Simulation summary

Q: What does PET-OMat-S (machine-learned potential) give for TiNiGe (P6̄2m, #189)?
A: The isotropic shear modulus μ (Hill approximation) is 70.51 GPa, the modulus of elasticity (Hill average) is 183.4 GPa, the elastic stiffness constant C11 is 235.7 GPa, the elastic stiffness constant C12 is 101.6 GPa, the elastic stiffness constant C13 is 124.4 GPa and the elastic stiffness constant C33 is 204.9 GPa.

Task: estimate the r2SCAN result for ScBiTe (P4/nmm, #129).
Answer: isotropic shear modulus μ (Hill approximation) 26.89 GPa, modulus of elasticity (Hill average) 70.52 GPa, elastic stiffness constant C11 102.6 GPa, elastic stiffness constant C12 67.10 GPa, elastic stiffness constant C13 28.34 GPa and elastic stiffness constant C33 110.8 GPa

Q: What does SevenNet-l3i5 (machine-learned potential) give for Hf₃Mn₂Ag (P4/mmm, #123)?
A: The isotropic shear modulus μ (Hill approximation) is 15.11 GPa, the modulus of elasticity (Hill average) is 43.84 GPa, the elastic stiffness constant C11 is 224.7 GPa, the elastic stiffness constant C12 is 125.9 GPa, the elastic stiffness constant C13 is 118.3 GPa and the elastic stiffness constant C33 is 181.1 GPa.

Task: estimate the PBEsol result for Li₂PdAl (F4̄3m, #216).
Answer: isotropic shear modulus μ (Hill approximation) 33.66 GPa, modulus of elasticity (Hill average) 87.81 GPa, elastic stiffness constant C11 96.73 GPa, elastic stiffness constant C12 63.84 GPa, elastic stiffness constant C44 54.16 GPa and Poisson's ratio (Voigt–Reuss–Hill average) 0.304

Task: estimate the MACE-MPA-0 (machine-learned potential) result for Sr₂Ag₂MnO₂Se₂ (I4/mmm, #139).
Answer: isotropic shear modulus μ (Hill approximation) 28.79 GPa, modulus of elasticity (Hill average) 73.96 GPa, elastic stiffness constant C11 107.8 GPa, elastic stiffness constant C12 46.25 GPa, elastic stiffness constant C13 33.15 GPa and elastic stiffness constant C33 82.31 GPa

Task: estimate the MACE-MPA-0 (machine-learned potential) result for Zr₂Fe₂GeSb (I4̄2d, #122).
Answer: isotropic shear modulus μ (Hill approximation) 55.93 GPa, modulus of elasticity (Hill average) 147.0 GPa, elastic stiffness constant C11 227.2 GPa, elastic stiffness constant C12 86.36 GPa, elastic stiffness constant C13 84.85 GPa and elastic stiffness constant C33 221.3 GPa

Task: estimate the PET-OMAD-S (machine-learned potential) result for Sn₅C₂Ge₃ (R3m, #160).
Answer: isotropic shear modulus μ (Hill approximation) 28.63 GPa, modulus of elasticity (Hill average) 75.25 GPa, elastic stiffness constant C11 104.6 GPa, elastic stiffness constant C12 42.72 GPa, elastic stiffness constant C13 44.89 GPa and elastic stiffness constant C33 138.6 GPa

Q: What does SevenNet-0 (machine-learned potential) give for Ta₂Co₂AlBi (I4̄2d, #122)?
A: The isotropic shear modulus μ (Hill approximation) is 37.06 GPa, the modulus of elasticity (Hill average) is 102.5 GPa, the elastic stiffness constant C11 is 227.5 GPa, the elastic stiffness constant C12 is 120.1 GPa, the elastic stiffness constant C13 is 105.7 GPa and the elastic stiffness constant C33 is 203.5 GPa.

Task: estimate the PET-OMAD-S (machine-learned potential) result for Ga₄B₃N₇ (R3m, #160).
Answer: isotropic shear modulus μ (Hill approximation) 113.3 GPa, modulus of elasticity (Hill average) 292.3 GPa, elastic stiffness constant C11 348.3 GPa, elastic stiffness constant C12 190.0 GPa, elastic stiffness constant C13 108.2 GPa and elastic stiffness constant C33 598.2 GPa

Task: estimate the PBEsol result for B₄PAsSb₂ (Amm2, #38) (at p = 1 GPa).
Answer: isotropic shear modulus μ (Hill approximation) 107.0 GPa, modulus of elasticity (Hill average) 251.8 GPa, Poisson's ratio (Voigt–Reuss–Hill average) 0.177, aggregate compressional wave velocity V_P 7.079 km s⁻¹ and aggregate shear-wave velocity V_S 4.435 km s⁻¹

Q: What does PBEsol give for CsCuO (I4/mmm, #139)?
A: The isotropic shear modulus μ (Hill approximation) is 9.08 GPa, the modulus of elasticity (Hill average) is 24.51 GPa, the elastic stiffness constant C11 is 43.59 GPa, the elastic stiffness constant C12 is 19.87 GPa and the elastic stiffness constant C13 is 16.59 GPa.

Task: estimate the PBEsol result for Sr2AuO2I (R-3m) (on the lattice of Ba2AuO2I).
Answer: isotropic shear modulus μ (Hill approximation) 14.51 GPa, modulus of elasticity (Hill average) 36.10 GPa, elastic stiffness constant C11 49.19 GPa, elastic stiffness constant C12 15.80 GPa and elastic stiffness constant C13 7.90 GPa

Q: What does SevenNet-0 (machine-learned potential) give for iron(III) telluride (Fe₂Te₃) (R3̄, #148)?
A: The isotropic shear modulus μ (Hill approximation) is 28.25 GPa, the modulus of elasticity (Hill average) is 75.60 GPa, the elastic stiffness constant C11 is 117.1 GPa, the elastic stiffness constant C12 is 52.01 GPa, the elastic stiffness constant C13 is 66.25 GPa and the elastic stiffness constant C33 is 97.61 GPa.

Q: What does MACE-MPA-0 (machine-learned potential) give for Hg₃Pb₂S₂Te₃ (Cm, #8)?
A: The isotropic shear modulus μ (Hill approximation) is 6.71 GPa, the modulus of elasticity (Hill average) is 17.75 GPa, the Poisson's ratio (Voigt–Reuss–Hill average) is 0.323, the aggregate compressional wave velocity V_P is 1.938 km s⁻¹, the aggregate shear-wave velocity V_S is 0.991 km s⁻¹ and the Debye temperature Θ_D from the average sound velocity is 100.5 K.

Task: estimate the SevenNet-0 (machine-learned potential) result for lithium hexafluorostannate (Li₂SnF₆) (P3̄1m, #162) (keeping the Li₂PbF₆ lattice).
Answer: isotropic shear modulus μ (Hill approximation) 25.50 GPa, modulus of elasticity (Hill average) 63.29 GPa, elastic stiffness constant C11 72.69 GPa, elastic stiffness constant C12 21.26 GPa, elastic stiffness constant C13 24.07 GPa and elastic stiffness constant C33 83.21 GPa

Q: What does PBEsol give for Ca₂ZnO₃ (Immm, #71)?
A: The isotropic shear modulus μ (Hill approximation) is 39.16 GPa, the modulus of elasticity (Hill average) is 106.7 GPa, the Poisson's ratio (Voigt–Reuss–Hill average) is 0.363, the aggregate compressional wave velocity V_P is 6.434 km s⁻¹ and the aggregate shear-wave velocity V_S is 2.986 km s⁻¹.